Task: estimate the LAK result for siderite (ferrous carbonate) in R3̄c, No. 167 (+1.6% biaxial strain in the (0001) plane).
Answer: magnetic moment per atom 0.80 μB/atom

Q: What does TPSS give for WFeCu₂Sb₂ in P4mm, No. 99 (+4.5% uniaxial strain along [110])?
A: The magnetic moment per atom is 0.00 μB/atom.

Q: What does revPBE give for MgCoO₂ in P3m1, No. 156 (remark: not the ground state)?
A: The magnetic moment per atom is 0.75 μB/atom.

Task: estimate the r²SCAN result for Hg₂Mn₃O₈ in C2/m, No. 12.
Answer: magnetic moment per atom 0.69 μB/atom

Q: What does PBE+U give for CsGdMo2O8 in Pccm?
A: The magnetic moment per atom is 0.58 μB/atom.

Q: What does RPBE give for Fe₂Co₃Ni₃ in R3̄m, No. 166?
A: The magnetic moment per atom is 1.53 μB/atom.

Q: What does GGA-PBEsol give for manganese(III) sulfide (Mn₂S₃) in R3̄c, No. 167 (remark: not the ground state)?
A: The magnetic moment per atom is 0.80 μB/atom.

Task: estimate the GGA-PBEsol result for MgFeO₂ in Pmmm, No. 47 (+0.5% biaxial strain in the (001) plane).
Answer: magnetic moment per atom 0.00 μB/atom

Q: What does PBE+U give for Mg₂EuPd₉ in R3̄m, No. 166?
A: The magnetic moment per atom is 0.58 μB/atom.

Task: estimate the WC result for Tb₂BiO₂ in I4/mmm, No. 139 (+3% biaxial strain in the (100) plane, other dimensions held).
Answer: magnetic moment per atom 2.37 μB/atom

Q: What does HSE give for MnCl2 in C2/m (+2.25% shear strain between [100] and [010])?
A: The magnetic moment per atom is 0.00 μB/atom.

Task: estimate the GGA-PBEsol result for VSnS₃Se in P3m1, No. 156.
Answer: magnetic moment per atom 0.18 μB/atom